Computed values

compound  symmetry  method  strongest Raman line [cm-1]  strongest Raman line percent of area  strongest Raman line efficiency [×10⁻⁹ per cm per sr]  total Raman efficiency [×10⁻⁹ per cm per sr]  mean electronic permittivity
triclinic ZnIn<sub>2</sub>Te<sub>2</sub>S<sub>2</sub>  P1, #1  r²SCAN+rVV10 and r²SCAN  142  39  5800  15000  7.28